Simulation summary

1. YNi5B2 (space group Immm), neutral boron-site vacancy (V_B), 32-atom cell, from the pure elements: MACE-MPA-0 (machine-learned potential) defect formation enthalpy ΔH_f 1.62 eV
2. LiScTi2O6 (space group R3), neutral lithium-site vacancy (V_Li), 40-atom cell, from the pure elements: DFT (PBEsol) defect formation enthalpy ΔH_f 5.34 eV